We ran optB88-vdW on a two-dimensional crystal of WMo2S6 (space group Cm) (2L) (remark: doubtful) and found that its electron affinity χ is 4.2 eV.
We ran WC on a sheet of Si3H (space group P-3m1) (1 layer) and found that its electron affinity χ is 3.8 eV.
When the (11-20) face of CuPt-ordered GaP0.5As0.5 (7.8 Å thick film) is calculated with PBEsol+D3(BJ), the electron affinity χ is 4.0 eV.
When the (0001) surface of α-quartz GeO2 (space group P3221) (7.6 Å film) is calculated with r²SCAN, the electron affinity χ is 5.1 eV.
When a two-dimensional crystal of orthorhombic thallium fluoride (space group Pbcm) (1 ML) is calculated with rev-vdW-DF2, the electron affinity χ is 2.3 eV.
We ran PBE on a two-dimensional crystal of Sn2PtS3Se3 (remark: doubtful) and found that its electron affinity χ is 4.6 eV.
When the (110) face of ordered In0.5Al0.5N (space group I-42d) (6.6 Å thick film) is calculated with PBE, the electron affinity χ is 4.2 eV.
When the (11-20) face of InGaPAs (space group R3m) (8.3 Å thick film) is calculated with r2SCAN+D3(BJ), the electron affinity χ is 3.9 eV.